At the HSE06-D3(BJ)//r2SCAN+rVV10 with a ωB97M-V cluster correction level, the etch step (*Si)(*SiH)2SiH + HF(g) + HF(g) → (*Si)(*SiH)2SiF + HF(g) + H2(g) (HF replacing H, with a second HF as the proton's relay) on H-terminated Si(110) (one H per surface Si atom) (computational cell spanning 1.25 nm² in the surface plane) (remark: r2SCAN+rVV10 missed its lab check on barriers) shows a barrier height ΔE‡ above the adsorbed pre-reaction complex of 1.52 eV, a transition state energy E$_{TS}$ referenced to the free reactants of 1.09 eV and an energy barrier for the back reaction from the adsorbed product complex of 2.34 eV.
At the r2SCAN+rVV10//rev-vdW-DF2 level, CH$_{3}$CHCH on Si-terminated tetragonal WSi$_{2}$(112) (remark: the same calculation in rev-vdW-DF2 missed its lab check) shows a formation energy referenced to gas-phase CH$_{4}$ and H$_{2}$ of 2.34 eV.
According to RPBE//rev-vdW-DF2, the reaction Sc(Me-amd)* + H* → Sc* + HMe-amd* on Al/Sc-terminated Al3Sc(111) (HMe-amd: N,N'-dimethylacetamidine, Me-amd: N,N'-dimethylacetamidinate) (remark: this method puts whole depositions too far uphill) has an energy of reaction with all species adsorbed separately of 2.10 eV.
At the r2SCAN-D4/SMD//B3LYP-D4 level, the aqueous cleavage of the Si-N bond of Si(NH2)3-NHSiF3 (a cluster model of silicon nitride) by acid hydrolysis with H3O⁺ (3 further explicit waters, etchant at 1 mol/L, associative path) (remark: this method missed its lab check; probably overstates the barrier, as another protonated group would leave first; ωB97M-V's Si-N barriers are far below those from measured etch rates) shows a Gibbs free energy barrier at 25 °C (largest rise from the reactants or any preceding minimum) of 99.5 kJ mol⁻¹ and a common logarithm of the transition-state theory (TST) rate per bond per second in 1 molar etchant at 25 °C of -4.6.
According to r2SCAN, a substitutional C impurity at the O site in monoclinic ZrO$_{2}$ (charge -2, on the O site with 4 Zr at 2.15 to 2.27 Å, atom: Zr with 6 O at 2.09 to 2.30 Å and 1 C at 2.12 Å, 2.1 Å from the defect) has a net Bader charge on Zr in the ground state of 2.49 e and a change in Zr Bader charge relative to the perfect crystal of -0.17 e.
According to rev-vdW-DF2 on r2SCAN+rVV10 geometries, an Sb adatom on suspended graphene with a double vacancy in which 4 of the edge carbons are substituted by O (remark: not checked against measurements; assumes that the spin changes freely) has a cross-layer diffusion barrier starting at the landing site of 1.45 eV.
At the ωB97M-V//ωB97X-D3(BJ) level, the F⁻ + Ta(OH)⁺ ion-pair channel of gas-phase TaF(OH) under electron impact (remark: not checked against measurements; a ground state's spin is unsure) shows a thermodynamic threshold energy at 0 K of 10.15 eV.
According to r2SCAN+rVV10, the reaction O-H* + BCl3 → O-BCl2* + HCl (first ligand exchange) on a-SiO$_{2}$ with 4.1 OH/nm² (cell cross-section 1.45 nm² parallel to the surface) (remark: one patch of a glass that a learned potential made) has a TS distance between the H and Cl atoms that become bonded of 1.82 Å, a TS distance between the B and O atoms that become bonded of 1.42 Å, a transition-state interatomic distance of the O–H bond broken in the reaction of 1.05 Å, a transition-state interatomic distance of the B–Cl bond broken in the reaction of 2.25 Å and a lower bound on the magnitude of the imaginary frequency at the transition state of 156 cm⁻¹.
At the HSE06 level, the N interstitial in 3C-SiC (#216) (most favourable atomic arrangement for each defect charge) (remark: not checked against measurements) shows a ΔE$_{f}$ (q = 0) at a hydrostatic volume change ΔV/V$_{0}$ = -1.5% of 251 meV, a ΔE$_{f}$ (q = 0) at a hydrostatic volume change ΔV/V$_{0}$ = +1.5% of -243 meV, a strain-induced change in formation energy of the defect in charge state 0, most favourable orientation, (001) biaxial strain of -2% of 35 meV, a strain-induced change in formation energy of the defect in charge state 0, most favourable orientation, (001) biaxial strain of +2% of -637 meV, a change in defect formation energy at -1% strain under uniaxial stress along [110] for charge state 0, most favorable orientation of -5 meV and a change in defect formation energy at +1% strain under uniaxial stress along [110] for charge state 0, most favorable orientation of -170 meV.
According to PBEsol ΔSCF on r2SCAN geometries, a Sn–N defect pair (Sn$_{Hf}$–N$_{i}$) in monoclinic HfO$_{2}$ (#14) (charge -3, on the O site with 3 Hf at 2.04 to 2.14 Å, atom: O with 2 Hf at 2.03 Å, 1 Sn at 2.04 Å, 1 O at 2.41 Å and 1 N at 2.45 Å, 2.0 Å from the defect) (remark: such values missed their lab check) has an O 1s core-level shift relative to the same site in the perfect crystal of -0.76 eV and an O 1s core-level binding energy shift relative to the average over O sites in the perfect crystal of -0.99 eV.
According to r2SCAN, an O atom (bonded to 2 In and 2 Zn at 1.99 to 2.18 Å) in a-InGaZnO (In:Ga:Zn = 1:1:4) (quenched, defect-free, sample ID 4) (remark: such values missed their lab check; a learned potential made the glass; the sign means little, as η is near 1) has an electric quadrupole coupling constant C_Q of the O-17 nucleus of -2.05 MHz and a quadrupole asymmetry parameter η of 0.97.
According to rev-vdW-DF2, CH$_{3}$CCH$_{2}$_ads → CH$_{3}$CCH_ads + H_ads on aluminum-terminated theta-phase CuAl$_{2}$(001) (remark: this method missed its lab check) has an intrinsic activation energy of the surface step, from the adsorbed reactant of 1.13 eV.
At the rev-vdW-DF2 level, a layer of atomic F on the Si-terminated CoSi2(111) surface (10.1 F atoms per nm²) (remark: this method missed its lab check on pure metals; the thin clean slab is slightly more stable with its upper planes slid) shows a mean adsorption energy per F atom (F taken from gaseous HF minus ½ H2, negative if exothermic) of -1.16 eV.
According to optB88-vdW//rev-vdW-DF2, SiH3CH3 adsorbed on Ni-terminated δ-Ni2Si(100) (axes b < a < c) (remark: the same calculation in rev-vdW-DF2 missed its lab check on binding energies) has a harmonic-oscillator adsorption free energy at 10 Pa, 200 °C of -0.47 eV, a harmonic-oscillator adsorption free energy at 10 Pa, 300 °C of -0.23 eV and a harmonic-oscillator adsorption free energy at 10 Pa, 400 °C of 0.01 eV.
According to r2SCAN+rVV10, wurtzite-structure GaN containing 16.7 at.% calcium and 16.7 at.% hafnium relative to total cations ((0001) film, 0% epitaxial strain, one Ga$_{32}$Ca$_{8}$Hf$_{8}$N$_{48}$ SQS supercell) has a mean basal-plane Born effective charge of Ga (⊥ c) of 2.72 e, a mean Z*$_{zz}$ of Ga (z ∥ c) of 2.80 e, a mean basal-plane Born effective charge of Ca (⊥ c) of 2.19 e, a mean Z*$_{zz}$ of Ca (z ∥ c) of 2.30 e, a mean basal-plane Born effective charge of Hf (⊥ c) of 3.48 e and a mean Z*$_{zz}$ of Hf (z ∥ c) of 3.84 e.
According to r2SCAN, an O atom (bonded to 2 In and 1 Ga; 2.90 Å from the defect) at an O vacancy (charge 0; the missing O was bonded to 4 In; nearest metals In at 1.9 Å, In at 2.1 Å, In at 2.2 Å, Ga at 3.3 Å and In at 3.6 Å) in a-In-Ga-O (cation ratio In:Ga = 1:2) (remark: not checked against measurements; a learned potential made the glass; with the core hole its sign may differ) has an initial-state ΔBE(O 1s) vs. the O mean in the defect-free film of -0.58 eV and an initial-state chemical shift of the O 1s XPS binding energy from the same atom's defect-free value of -0.05 eV.